Crystal  Space group  Case  Method  Remark  Result
Cd4 S4 Se1 Zn1  Cm  -  PBE  -  formation energy -0.68 eV per atom
Fe2 Ni1 Pt1  Pmmm  (110) slab, 8.5 Å film  PBEsol  -  workfunction 5.12 eV
La2C3  I-43d  -  PBE  -  density of states within about 0.4 eV of the Fermi energy 0.663 states/eV per atom
Fe1 H2 O2  -  2D slab  PBEsol  doubtful: two programs disagree under PBEsol  workfunction 1.57 eV